| compound | space group | system | functional | outer atoms move out from slab middle (O) [Å] |
|---|---|---|---|---|
| Li2Mn(SO4)2 | P21/c | (010) surface, ending in O (out of LiO2) over SO, LiO (out of LiO2) and O | r²SCAN+U | -0.41 |